Simulation summary

Task: estimate the rVV10 result for In6Se7S (No. 160) (distant pair).
Answer: DOS near EF (about ±0.4 eV) 0.208 states/eV per atom and E(pair) − E(isolated defects) 0.042 eV

Task: estimate the DFT (PBEsol) result for the (100) NdRh2B2C surface (No. 139) (5.7-Å-thick slab).
Answer: mean NN distance 1.887 angstrom, slab thickness d between the centres of the outermost atoms 3.787 angstrom and min. internuclear distance 1.461 angstrom

Q: What does DFT-LDA give for the (100) HfTi2C surface (No. 65) (4.6-Å-thick slab) (remark: doubtful: it includes the strain energy of another functional's geometry)?
A: The γ_surf is 2.10 J m⁻².

Task: estimate the HSE12 result for the (001) surface of BaPt4In6 (I-42m) (5.0 Å film) (remark: doubtful: it includes the strain energy of another functional's geometry).
Answer: γ_surf 1.04 J m⁻²

Task: estimate the HSE06 hybrid DFT result for the (110) CoCu3Al surface (No. 107) (3.8-Å-thick slab) (remark: doubtful: it includes the strain energy of another functional's geometry).
Answer: γ_surf 1.37 J m⁻²

Q: What does MS-PBEl give for a Fe substitutional on Rh in Mg4RhCu3 (No. 123) (1/4 substitution)?
A: The DOS near EF (about ±0.4 eV) is 0.379 states/eV per atom, the spin polarization P close to the Fermi level is -4.36 %, the total spin moment per cell is 2.86 μB and the max. atomic spin moment ms is 2.589 μB.

Q: What does r2SCAN meta-GGA give for Hf3ZrIr4Sn4 (Pm)?
A: The enthalpy of formation is -0.61 eV per atom.

Task: estimate the DFT (PBEsol) result for IrNi2 (No. 139).
Answer: bulk modulus B0 273 GPa

Task: estimate the r²SCAN+SOC result for the (100) TiRhSi surface (No. 62) (9.3-Å-thick slab).
Answer: vacuum work function 3.37 eV

Q: What does DFT (PBEsol) give for the (100) SrCu2As2 surface (No. 129) (4.2-Å-thick slab)?
A: The vacuum work function is 3.84 eV.

Task: estimate the HSE06 hybrid DFT result for a W substitutional on Ta (16-fold site) in Ta3Nb3Co7 (No. 160) (1/12 substitution).
Answer: DOS near EF (about ±0.4 eV) 0.666 states/eV per atom

Task: estimate the MEAM (force field) result for MnFe2CoNi2 (No. 123).
Answer: mean atomic volume 11.5 Å³ per atom